Simulation summary

BaSr3Mg2As4 [Cm] by GGA-PBEsol → lowest zone-center optical phonon frequency (negative if imaginary) 67.60 1/cm